Calculated properties

* phenacite-type Ge3N4, uniaxial ε_[1-100] = +2.25%, ε_⊥ = 0: B3LYP calculated direct band gap 3.725 eV
* LiSr5V4O15 [R-3m]: PBE+U magnetization M 0.04 μ_B/atom
* Ba2NF [P-3m1], +4.5% biaxial strain in the (0001) plane, other dimensions held: GLLB-SC effective mass of electrons 0.38 m0
* beta-SrBr2 [Fm-3m]: GW (G0W0@PBE) calculated direct band gap 6.611 eV